Calculated properties

- clean Si(001)-2×1 with +1.5% in-plane biaxial strain, reaction Bi (second layer) + Si (top layer) → Bi (top layer) + Si (second layer) (direct exchange between the top two layers; the two bonded atoms swap places directly, with no adatom or vacancy to help), surface cell area 2.44 nm²: rev-vdW-DF2//r2SCAN+rVV10 (remark: not checked against measurements; a bare dimer is flat rather than buckled in some state; on this stretched face a flat dimer may be lower) forward barrier from an intermediate state 0.81 eV, reverse barrier height E_b,rev 1.79 eV
- m-zirconia, Y_Zr–Y_Zr center, most favourable atomic arrangement for each defect charge: DD-r2SCAN (remark: the pair may not be bound; not checked against measurements) lowest eigenvalue of the elastic dipole tensor in charge state -2, with the Fermi level at the VBM (positive for lattice expansion) 12.7 eV, middle principal elastic dipole moment at charge -2, Fermi level at VBM (sign convention: positive expands the crystal) 18.4 eV, maximum principal elastic dipole, charge -2, E_F − E_VBM = 0 (positive for expansion) 24.4 eV
- In-Ga-Zn oxide (amorphous, 1:1:4 metal atomic ratio), O atom (bonded to 2 In and 2 Zn; 3.05 Å from the defect) (the higher in coupling of 2 such) at an O vacancy holding one H (charge -1; as H on metal; the missing O was bonded to 1 In, 1 Ga and 2 Zn; nearest metals Ga at 1.9 Å, Zn at 2.1 Å, In at 2.4 Å, Zn at 2.6 Å and In at 3.3 Å): LAK on r2SCAN geometries (remark: such values missed their lab check; a learned potential made the glass; it may ionize in a larger cell; metals trap two of the electrons, and in HSE06 such forms are almost never as stable as charge +1) ¹⁷O C_Q 2.25 MHz
- In-Ga-Zn oxide (amorphous, 1:2:1 metal atomic ratio), O atom (bonded to 1 In, 1 Ga and 1 Zn; 3.01 Å from the defect) at interstitial H (charge -1; as H on metal; nearest metals Ga at 1.5 Å, Ga at 2.6 Å, Ga at 2.8 Å, Ga at 3.4 Å and Zn at 3.4 Å): DFT-r2SCAN (remark: such values missed their lab check; a learned potential made the glass; usually not the lowest form at this charge; includes a lasting rearrangement of the glass; the sign means little, as η is near 1) ¹⁷O C_Q 3.43 MHz, asymmetry parameter of the nuclear quadrupole interaction 0.98
- boron nitride (space group F-43m), interstitial H at the perfect screw dislocation, b = 1/2⟨110⟩, u = ⟨110⟩, minimum-energy core found, linear defect density of one per 10.2 Å: HSE06 on r2SCAN geometries (remark: the same calculation in r2SCAN missed its lab check in Si) E_b to the dislocation (E_b > 0 attractive), E_F − E_VBM = 1.71 eV 2.93 eV, E_b to the dislocation (E_b > 0 attractive), E_F − E_VBM = 4.51 eV 4.52 eV
- In-Ga-Zn oxide (amorphous, 4:2:3 metal atomic ratio), O atom (bonded to 1 Ga and 2 Zn; 2.89 Å from the defect) at an O vacancy (charge 0; the missing O was bonded to 2 In and 1 Zn; nearest metals In at 1.8 Å, Zn at 2.0 Å, In at 2.1 Å, In at 3.5 Å and Ga at 3.5 Å): LAK on r2SCAN geometries (remark: such values missed their lab check; a learned potential made the glass; the sign means little, as η is near 1) ¹⁷O C_Q 3.53 MHz
- Ta on free-standing pristine 1L h-BN under +6% biaxial strain (tensile): HSE06+rVV10 on r2SCAN+rVV10 geometries (remark: the same calculation in r2SCAN+rVV10 missed its lab check) E_sheet + E_free atom − E_sheet+atom at the most stable site 1.26 eV, E_TS − E_free atom for penetration through the sheet 0.41 eV
- SH-treated Ga dangling bond (N3 back-bonded) near the Si3N4/GaN interface on the polar faces, at a depth of 0.6 Å in GaN, measured from interface 1 between its Ga face (0001) and Si3N4: DFT-HSE06 (remark: one site in one model; this method missed its lab check) a_iso (14N, atom with the most spin, q = +1) 49.8 MHz
- amorphous-phase In2O3, O atom (of a hydroxyl; neighbours In at 2.20 Å (which has 6 O), In at 2.26 Å (3 O), In at 2.44 Å (6 O); H at 0.973 Å; 0.97 Å from the defect) at interstitial H (charge -1; as a hydroxyl; nearest metals In at 2.6 Å, In at 2.7 Å, In at 2.8 Å, In at 3.5 Å and In at 3.6 Å): HSE06 on r2SCAN geometries (remark: such values missed their lab check; a learned potential made the glass; the structure isn't a minimum in HSE06; it may ionize in a larger cell; metals trap two of the electrons, and in HSE06 such forms are almost never as stable as charge +1; includes a lasting rearrangement of the glass) ¹⁷O C_Q -5.89 MHz, asymmetry parameter of the nuclear quadrupole interaction 0.44
- hexafluorobutadiene adsorbed on aminated monoclinic HfO2(001), with 3.8 bridging NH2 and 3.8 bridging OH per nm², molecular adsorption, coverage 0.95 nm⁻²: rev-vdW-DF2//r2SCAN+rVV10 (remark: not checked against measurements; the surface is metastable, as it has a lower form; at best metastable, as a reacted form is lower in r2SCAN+rVV10) energy of adsorption, negative when adsorption is favorable -0.42 eV
- clean Y2O3(111) surface of the bixbyite phase, reaction YCl3(TMEDA)* + 3 H* (on O) → Y vacancy holding 3 H + YCl3(TMEDA)(g) (TMEDA = tetramethylethylenediamine) at a top Y atom (originally bonded to 5 O), surface unit cell of 1.94 nm²: ωB97M-V//r2SCAN+rVV10 (remark: not checked against measurements; a state may be metastable) energy change on desorption of the etch product 6.57 eV
- β-Si3N4(0001) surface terminated with 6.0 NH2 and 6.0 NH per nm², band of the N-H stretch of hydrogen-bonded NH2 bonded to Hf and Si (the higher in wavenumber of 2 such; one mode per cell) at the reacting site before the step N-HfCl2(NH2)* + NH3 → N-HfCl(NH2)2* + HCl (earlier: HfCl4 binds at N-H and loses Cl as HCl, then NH3 replaces the grafted group's Cl with NH2, releasing HCl), 1.5 nm² supercell: DFT-PBEsol average length of the bonds undergoing the stretching vibration 1.036 Å
- ruthenium (space group P6_3/mmc), Mn impurity on the (0001) surface, unreconstructed vicinal (01-19) surface, close-packed B steps (triangular microfacet) alternating with A steps, mean terrace width 10.5 Å, Mn substituting for a surface Ru atom at the terrace center, one Mn per 8.1 Å of step length: DFT-PBEsol atomic magnetic moment of manganese 3.1 Bohr magnetons
- α-cristobalite SiO2(101) surface with 2.4 OSi(CH3)3 and 2.4 OH groups per nm², Ti atom (bonded to 4 F, and to O of the surface) of intact adsorbed TiF4, coverage 0.61 × 10¹⁴ cm⁻²: r2SCAN on r2SCAN+rVV10 geometries (remark: one of several forms of this termination) Q_Bader of Ti (ground state) 2.41 e
- W at the coherent interface of Ir(111) with Ru(0001), one solute atom per 0.77 nm², matched at 1:1 surface cells, rotated by 0°, Ru strained by 0.5% and 0.5%: DFT-r2SCAN (remark: not checked against measurements; an idealized interface, with no sites tried inside the Ru) lowest segregation energy, referenced to a substitutional site in bulk Ir (negative values favour segregation) 0.18 eV
- ordered Hf0.5Zr0.5O2 (space group Pc), Al_Hf–Sc_Hf center, polar orthorhombic phase, Hf and Zr in alternate (001) planes, charge -1, spin 1/2, about C1 symmetry, nucleus: Sc with 7 O at 2.04 to 2.58 Å, part of the defect, 2.58 Å from the atom with the most spin: DD-PBE0 on HSE06 geometries (remark: not checked against measurements; this charge is never the stable one) e²qQ/h of ⁴⁵Sc -19.8 MHz